Calculated properties

DFT-r2SCAN gives the yttrium cobalt germanide YCoGe2 [Cmcm, #63] an ωp (E ∥ a) of 5.0 eV, a Drude plasma frequency along b of 2.8 eV and a c-axis plasma frequency of 5.7 eV.
DFT-r2SCAN predicts that the sodium platinum boride NaPt3B [P6/mmm, #191] has an ωp (E ∥ a) of 5.2 eV and a c-axis plasma frequency of 5.9 eV.